{"compound": "La3Ni2IrZn3", "space_group": "P-62m", "method": "r²SCAN", "resistivity times mean free path along worst axis [×10⁻¹⁶ Ω m²]": 20.9}
{"compound": "Ce4GePo3", "space_group": "I4/mmm", "method": "r2SCAN+rVV10", "resistivity times mean free path along worst axis [×10⁻¹⁶ Ω m²]": 31.8, "spin polarisation of current [%]": -12}